{"compound": "NbAlO4", "space_group": "F-43m", "system": "substitutional phosphorus on the oxygen site (PO), 1 out of 16", "method": "DFT-r2SCAN", "total spin moment per cell [μ_B]": 1}
{"compound": "Rh5NiIn6", "space_group": "P2/m", "system": "neutral In vacancy (next to 6 In, 1 Ni and 7 Rh), 24-atom cell", "method": "WC", "mean density of states in a window of roughly ±0.4 eV centred on E_F [states/eV per atom]": 0.422}
{"compound": "NiRhFeMo", "space_group": "I-4m2", "method": "DFT-PBEsol", "formation energy [eV atom⁻¹]": -0.10}
{"compound": "HfScLuO5", "space_group": "Cmc2_1", "system": "substitutional vanadium on the hafnium site, 1 out of 4", "method": "r²SCAN+rVV10", "computed ε(lowest unoccupied) − ε(highest occupied) [eV]": 1.056}